PbSi₃CGe₃ in R3m by HSE06 -> mean atomic volume 20.5 Å³/atom
MgS in F-43m by HSE06 -> calculated Eg^dir 4.524 eV